DFT results

Ta$_{3}$B$_{4}$ (space group Immm, #71) by r2SCAN meta-GGA -> calculated energy gap 0.00 eV
Ir$_{2}$SrBa$_{3}$O$_{9}$ (space group C2/c, #15) by r2SCAN meta-GGA -> calculated energy gap 0.05 eV